Calculated properties

crystal	system	functional	remark	result
amorphous SiO2 with 4.1 OH/nm²	reaction Mo(CO)6 → Mo(CO)5* + CO at a full inhibitor layer of HCOOH (bound by HCOOH + OH* → CHO2* + H2O; 4.1 per nm²), less one molecule per cell,, lateral cell area: 1.45 nm²	r2SCAN+rVV10	not checked against measurements; one patch of a glass that a learned potential made; the slab has a lower form	transition-state energy (relative to the separated reactants) 0.98 eV; activation barrier (from the adsorbed state) 1.86 eV; shift of the transition-state energy by the inhibitor (inhibited less uninhibited surface, each at its best site) 0.60 eV; reaction energy (from the separated reactants to the adsorbed products) 0.79 eV; reaction energy (from the separated reactants to the separated products) 0.92 eV
amorphous Al2O3 with 7.2 OH/nm²	reaction HBpin → B(pin)* + H* (HBpin = pinacolborane), lateral cell area: 1.11 nm²	rev-vdW-DF2//r2SCAN+rVV10	r2SCAN+rVV10 missed its lab check on barriers; one patch of a glass that a learned potential made; the slab has a lower form	transition-state energy (relative to the separated reactants) -0.33 eV
Ru(0001) (clean surface)	reaction Ru(chd)(CO)3 → Ru(chd)(CO)2* + CO* (Ru(chd)(CO)3 = tricarbonyl(1,3-cyclohexadiene)ruthenium) at a full inhibitor layer of acetic acid (bound by AcOH → C2H3O2* + ½ H2; 7.6 per nm²), lateral cell area: 1.57 nm²	rev-vdW-DF2//r2SCAN+rVV10	not checked against measurements; a surface atom is drawn up, over an unknown barrier; the inhibitors move aside, over an unknown barrier; the top may be a constrained point on the way into the layer	transition-state energy (relative to the separated reactants) 3.75 eV; shift of the transition-state energy by the inhibitor (inhibited less uninhibited surface, each at its best site) 7.18 eV
β-Si3N4(0001) with 6.0 OH and 6.0 NH per nm²	reaction [C4H12NSi]* + Ru(tmm)(CO)3 → [C4H12NSi]Ru(tmm)(CO)2* + CO (Ru(tmm)(CO)3 = tricarbonyl(trimethylenemethane)ruthenium) at a full inhibitor layer of bis(dimethylamino)dimethylsilane (bound by SiMe2(NMe2)2 + H* → SiC4H12N* + C2H7N; 2.0 per nm²), 1.50 nm² cell	optB88-vdW//r2SCAN+rVV10	not checked against measurements; an unconfirmed saddle; the slab has a lower form	transition-state energy (relative to the separated reactants) 1.26 eV; activation barrier (from the adsorbed state) 1.83 eV
Cu(111) (clean surface)	reaction [C4H9S]* + HfCp(NMe2)3 → NMe2* + [C4H9S]Hf(C5H5)(NMe2)2 (HfCp(NMe2)3 = (cyclopentadienyl)tris(dimethylamido)hafnium) at a full inhibitor layer of butanethiol (bound by BuSH → C4H9S* + ½ H2; 6.1 per nm²), lateral cell area: 1.48 nm²	optB88-vdW//r2SCAN+rVV10	not checked against measurements; a structure isn't fully relaxed; a surface atom is drawn up, over an unknown barrier; an inhibitor lifts off the surface, over an unknown barrier; from a constrained structure, not a true saddle	transition-state energy (relative to the separated reactants) 2.35 eV; activation barrier (from the adsorbed state) 3.07 eV
amorphous HfO2 with 6.7 OH/nm²	reaction [C4H12NSi]* + Ru(tmm)(CO)3 → [C4H12NSi]Ru(tmm)(CO)2* + CO (Ru(tmm)(CO)3 = tricarbonyl(trimethylenemethane)ruthenium) at a full inhibitor layer of bis(dimethylamino)dimethylsilane (bound by SiMe2(NMe2)2 + H* → SiC4H12N* + C2H7N; 1.7 per nm²), less one molecule per cell,, lateral cell area: 1.19 nm²	rev-vdW-DF2//r2SCAN+rVV10	not checked against measurements; an unconfirmed saddle; one patch of a glass that a learned potential made	transition-state energy (relative to the separated reactants) 1.70 eV; activation barrier (from the adsorbed state) 2.45 eV
W(110) (clean surface)	reaction [I]* + Hf(NMe2)4 → NMe2* + [I]Hf(NMe2)3 (Hf(NMe2)4 = tetrakis(dimethylamido)hafnium) at a full inhibitor layer of iodoethane (bound by EtI → C2H4* + I* + ½ H2; 2.7 per nm²), less one molecule per cell,, lateral cell area: 1.48 nm²	rev-vdW-DF2//r2SCAN+rVV10	not checked against measurements; from a constrained structure, not a true saddle; the reference layer relaxed to a lower form	transition-state energy (relative to the separated reactants) 0.06 eV; activation barrier (from the adsorbed state) 0.92 eV
amorphous Ta2O5 with 4.7 OH/nm²	reaction [C5H13O2Si]* + Ru(tmm)(CO)3 → [C5H13O2Si]Ru(tmm)(CO)2* + CO (Ru(tmm)(CO)3 = tricarbonyl(trimethylenemethane)ruthenium) at a full inhibitor layer of trimethoxy(propyl)silane (bound by Si(nPr)(OMe)3 + H* → SiC5H13O2* + CH4O; 1.6 per nm²), less one molecule per cell,, lateral cell area: 1.27 nm²	r2SCAN+rVV10	not checked against measurements; an unconfirmed saddle; one patch of a glass that a learned potential made; the slab has a lower form	transition-state energy (relative to the separated reactants) 1.33 eV; activation barrier (from the adsorbed state) 2.05 eV
bare TiN(100)	reaction MoO2Cl2 → MoO2Cl* + Cl* at a full inhibitor layer of butyltrihydroxysilane (bound by Si(nBu)(OH)3 → SiC4H11O3* + ½ H2; 5.6 per nm²), less one molecule per cell,, 1.78 nm² cell	r2SCAN+rVV10	not checked against measurements; from a constrained structure, not a true saddle	transition-state energy (relative to the separated reactants) -0.28 eV; activation barrier (from the adsorbed state) 0.91 eV; shift of the transition-state energy by the inhibitor (inhibited less uninhibited surface, each at its best site) 3.68 eV